Calculated properties

1. MgMo2O5 (Cmcm), (001) surface, ending in O over Mo: r²SCAN+U outer atoms move out from slab middle (O) -0.32 Å
2. Ca2CoTeO6 (P21/c), (010) surface, ending in O over O: r²SCAN+U outer atoms move out from slab middle (O) -0.13 Å
3. thortveitite-type magnesium diarsenate, (111) surface, O termination above O and Mg: r2SCAN outer atoms move out from slab middle (O) -0.08 Å
4. Zr8Pd3Zn (P4/mmm), (001) surface, half a plane of Pd termination above Zr, Zr, Pd, Zr, Zr and Zn: r2SCAN outer atoms move out from slab middle (Pd) -0.32 Å
5. In6TeO12 (R-3), (10-11) surface, InO2 termination above In: r2SCAN outer atoms move out from slab middle (In) -0.20 Å
6. TaV2C (Cmcm), (100) surface, TaV2C termination above TaV2C: r2SCAN outer atoms move out from slab middle (Ta) -0.16 Å, outer atoms move out from slab middle (C) -0.17 Å, outer atoms move out from slab middle (V) 0.03 Å
7. Ba3TeS2 (P-3m1), (10-10) surface, Ba (out of BaS) termination above S (out of BaS) and BaTe: r²SCAN+rVV10 outer atoms move out from slab middle (Ba) -0.34 Å
8. 4H-BaSrMn2O6, (10-10) surface, half a plane of Ba2O2 termination above 2 O: r²SCAN+U outer atoms move out from slab middle (Ba) -0.14 Å, outer atoms move out from slab middle (O) -0.24 Å
9. BiMnSnO6 (P42nm), (100) surface, O termination above 2 O, BiMnSn, 2 O, O, O, 2 O, BiMnSn and 2 O: r2SCAN outer atoms move out from slab middle (O) 0.10 Å
10. Co2ZnGe (Fm-3m), (111) surface, ending in half a plane of Zn over Co: r2SCAN outer atoms move out from slab middle (Zn) 0.05 Å
11. TiSn2O4 (P42/mbc), (110) surface, Sn termination above O: r2SCAN outer atoms move out from slab middle (Sn) -0.47 Å
12. Y2BiSb (R-3m), (10-11) surface, ending in half a plane of Sb over Y: r²SCAN+rVV10 outer atoms move out from slab middle (Sb) 0.02 Å
13. Ni2MnGa (I4/mmm), (101) surface, half a plane of Mn termination above Ni: r2SCAN outer atoms move out from slab middle (Mn) -0.08 Å
14. barium acetylide (BaC2) (C2/c), (10-1) surface, C termination above Ba: r2SCAN outer atoms move out from slab middle (C) -0.19 Å
15. type-I clathrate Ba4Au3Si20, (110) surface, half a plane of BaAu termination above Si: r2SCAN outer atoms move out from slab middle (Ba) -0.46 Å, outer atoms move out from slab middle (Au) -0.48 Å
16. Ba2GeSb4S10 (P42/mbc), (101) surface, half a plane of Ba termination above half a plane of S, half a plane of Ba and SbS: r²SCAN+rVV10 outer atoms move out from slab middle (Ba) -0.34 Å
17. YRhB4 (Pbam), (041) surface, 2 B termination above B: r2SCAN outer atoms move out from slab middle (B) -0.16 Å
18. Fe5Ge (P-3m1), (10-10) surface, 2 Fe termination above FeGe: r2SCAN outer atoms move out from slab middle (Fe) -0.14 Å
19. Ba7Sr4Ca (C2/m), (310) surface, Ba7Sr4Ca termination above Ba7Sr4Ca: r2SCAN outer atoms move out from slab middle (Ca) -0.41 Å
20. molysite (iron(III) chloride) (R-3), (10-17) surface, Cl termination above Cl and Fe: r²SCAN+U+rVV10 outer atoms move out from slab middle (Cl) -0.07 Å
21. CsCl-type TiCo, (110) surface, TiCo termination above TiCo: r2SCAN outer atoms move out from slab middle (Co) -0.22 Å, outer atoms move out from slab middle (Ti) 0.05 Å
22. Ba2FeSbS5 (Pnma), (011) surface, BaS termination above SbS2: r²SCAN+rVV10 outer atoms move out from slab middle (S) -0.07 Å, outer atoms move out from slab middle (Ba) -0.18 Å
23. BaMgBiF (P4/nmm), (101) surface, Bi termination above MgF: r²SCAN+rVV10 outer atoms move out from slab middle (Bi) 0.09 Å
24. Ba3Al2S6 (C2/c), (010) surface, ending in Ba over 2 S: r²SCAN+rVV10 outer atoms move out from slab middle (Ba) -0.43 Å
25. La6TaO12 (R-3), (21-34) surface, 2 O termination above La6TaO8: r2SCAN outer atoms move out from slab middle (O) -0.19 Å
26. TiP-type hafnium monophosphide (P63/mmc), (10-10) surface, P (out of Hf2P) termination above 2 Hf (out of Hf2P) and 2 P: r2SCAN outer atoms move out from slab middle (P) -0.17 Å
27. hexagonal Mn3Ge (P63/mmc), (10-10) surface, MnGe termination above 2 Mn: r2SCAN outer atoms move out from slab middle (Mn) 0.14 Å, outer atoms move out from slab middle (Ge) 0.09 Å
28. Rb3Er(PO4)2 (P-3m1), (0001) surface, half a plane of Rb termination above O: r2SCAN outer atoms move out from slab middle (Rb) -0.36 Å
29. ZnAl2GeN4 (I-42m), (101) surface, half a plane of Zn termination above N: r2SCAN outer atoms move out from slab middle (Zn) -0.32 Å
30. bcc magnesium metal, (100) surface, half a plane of Mg termination above Mg: r2SCAN outer atoms move out from slab middle (Mg) -0.15 Å
31. CaTiGeO5 (C2/c), (100) surface, O termination above O and CaTiGeO: r2SCAN outer atoms move out from slab middle (O) -0.15 Å
32. C10H8CdCl2N2 (Pban), (021) surface, half a plane of H termination above 2 C: r²SCAN+rVV10 outer atoms move out from slab middle (H) -0.30 Å